DFT results

We ran PBEsol on Si: silicon with 1 Al, 1 Si and 1 H added, in charge state +2, structure 360b6c and found that its energy from the start is 0.26 eV. When HfO2: monoclinic HfO2 with 1 N and 1 O added, in charge state −1, structure 76c8a5 is calculated with PBEsol, the energy from the start is 0.56 eV. When SiO2: α-quartz with 1 O and 1 P added, and 1 Si removed, in charge state +1, structure 0089a8 is calculated with PBEsol, the energy from the start is -0.22 eV. We ran PBEsol on SiC: 4H-SiC with 1 O added, and 2 C and 1 Si removed, in charge state +2, structure fff254 and found that its energy from the start is -2.67 eV.